At the r2SCAN level, LaAcNiO₄ (space group Cmc2₁, No. 36) shows a formation energy of -2.63 eV atom⁻¹.

At the r2SCAN level, RhSn4 (space group Pmma) shows a formation energy of -0.17 eV atom⁻¹.

According to PBE, SiH (space group P3̄m1, No. 164) has a formation energy of 0.03 eV atom⁻¹.

At the r2SCAN level, CuMg₄Ni₂O₈ (space group P1̄, No. 2) shows a formation energy of -2.03 eV atom⁻¹.

At the r2SCAN level, RbMgVO₄ (space group R3, No. 146) shows a formation energy of -2.66 eV atom⁻¹.

At the r²SCAN+rVV10 level, WN₂ (space group Pmmn, No. 59) shows a formation energy of -0.27 eV atom⁻¹.

At the r2SCAN level, RbBiCdF₆ (space group P6̄, No. 174) shows a formation energy of -2.65 eV atom⁻¹.

At the r2SCAN level, LiWO3 (space group R3c) shows a formation energy of -2.28 eV atom⁻¹.

According to r²SCAN+rVV10, ThTe₂ (space group R3̄m, No. 166) has a formation energy of -1.34 eV atom⁻¹.

According to r²SCAN+U, KNiF₄ (space group R3̄, No. 148) has a formation energy of -2.31 eV atom⁻¹.

According to r2SCAN, CsKPdPo₂ (space group Pmmn, No. 59) has a formation energy of -0.80 eV atom⁻¹.

According to HSEsol, RaAg2S2 (space group I4/mmm) has a formation energy of -0.97 eV atom⁻¹.

According to r2SCAN, K2TcBr6 (space group Fm-3m) has a formation energy of -1.28 eV atom⁻¹.

At the r²SCAN+U level, NaV₂F₆ (space group P4₂/mnm, No. 136) shows a formation energy of -3.12 eV atom⁻¹.

At the r2SCAN level, M-YbTaO₄ shows a formation energy of -3.36 eV atom⁻¹.

At the PBE level, Na₂Ca₂O₃ (space group I4₁md, No. 109) shows a formation energy of -2.09 eV atom⁻¹.

According to PBE, Cs₃Cl₄ (space group I4/mmm, No. 139) has a formation energy of -1.73 eV atom⁻¹.

According to r2SCAN, Li₃Al₂(PO₄)₃ (space group C2, No. 5) has a formation energy of -2.70 eV atom⁻¹.

According to r²SCAN+rVV10, LaCuAcO₄ (space group I4mm, No. 107) has a formation energy of -2.90 eV atom⁻¹.

According to r2SCAN, CePd₂BiSb (space group P4/nmm, No. 129) has a formation energy of -0.79 eV atom⁻¹.

According to r2SCAN, ScCrN₂ (space group R3̄m, No. 166) has a formation energy of -1.54 eV atom⁻¹.

At the r2SCAN level, BaNiS₂ (space group I2₁2₁2₁, No. 24) shows a formation energy of -1.34 eV atom⁻¹.

At the r²SCAN+rVV10 level, MgNi(OH)₆ (space group R3, No. 146) shows a formation energy of -1.32 eV atom⁻¹.

According to r²SCAN+U, AcFeO3 (space group R-3c) has a formation energy of -2.85 eV atom⁻¹.

According to PBE, NaOH (space group I4/m, No. 87) has a formation energy of -1.30 eV atom⁻¹. Experiment gives NaOH (α, Cmcm) a formation enthalpy of -426.6 kJ/mol (298 K).

According to r²SCAN+rVV10, CdIr₃Sb₃S₅ (space group R3, No. 146) has a formation energy of -0.33 eV atom⁻¹.

According to r2SCAN, TaNF (space group C2/m, No. 12) has a formation energy of -1.91 eV atom⁻¹.

At the r2SCAN level, ZrIrP (space group Pnma) shows a formation energy of -1.26 eV atom⁻¹.

At the optB86b-vdW level, TlOH·H₂O (space group Cmc2₁, No. 36) shows a formation energy of -0.95 eV atom⁻¹.

According to r2SCAN, YVO₃ (space group Pnma, No. 62) has a formation energy of -3.31 eV atom⁻¹.

According to r2SCAN, YB3O6 (space group C2) (no spin) has a formation energy of -2.93 eV atom⁻¹.

At the PBE level, LiHoAs₂ (space group P4/nmm, No. 129) shows a formation energy of -0.99 eV atom⁻¹.